Calculated properties

crystal, space group, theory, spin Hall conductivity σSH from the r2SCAN meta-GGA [ħ/e S/cm], r2SCAN spin Hall conductivity with spin polarization parallel to the spin current [ħ/e S/cm]
rhombohedral InGeTe, R-3m, "r2SCAN, intrinsic part, bands filled at 300 K", 28, 38